Simulation summary

Compound  Symmetry  experimental value  Method  Remark  TO phonon at Γ [cm⁻¹]
fluorite-type strontium dichloride  -  zone-centre TO phonon 147 cm⁻¹ (fluorite)  LAK  -  151
zinc-blende boron monophosphide  F4̄3m  zone-centre TO phonon 24.6 THz  SCAN  -  823
brucite magnesium dihydroxide  -  -  PBE0  the highest polar mode's  3903
tetragonal BiOCl  P4/nmm  -  B3LYP  it relaxed far from the starting structure; the highest polar mode's  503
zinc-blende GaSb  F-43m  zone-centre TO phonon 230 cm⁻¹ (zincblende)  PET-OMAD, harmonic, on a structure that the potential relaxed and DFT didn't  -  214
zinc-blende ZnS  F-43m  zone-centre TO phonon 274 cm⁻¹ (zincblende, 298 K, Raman scattering)  GGA-PBEsol  -  279
cubic chromium mononitride  -  -  r2SCAN+D4  -  390
KTaO3  Pm-3m  -  BEEF-vdW  the highest polar mode's  496
NiO  Fm-3m  zone-centre TO phonon 390 cm⁻¹ (rock-salt, far-IR reflectance)  r²SCAN  -  385
NaCl-type barium monoxide  -  zone-centre TO phonon 146 cm⁻¹  rVV10  -  114
Aurivillius-phase strontium bismuth niobium oxide  Cmc2₁  -  RPBE  the highest polar mode's  826
Ba2CuTeO6  C2/m  -  PBE+D3  the highest polar mode's  641
kyawthuite (bismuth antimonate)  -  -  PBE0  the highest polar mode's  721
B1 silver(I) bromide  -  zone-centre TO phonon 80 cm⁻¹ (infrared reflectivity oscillator fit)  RPBE  -  44.2
zinc-blende HgSe  F-43m  zone-centre TO phonon 130 cm⁻¹ (zinc blende, 298 K, resonance Raman scattering)  PBE+D3  -  122
potassium iodide  Fm3̄m  zone-centre TO phonon 101 cm⁻¹ (cubic)  revPBE  -  72.4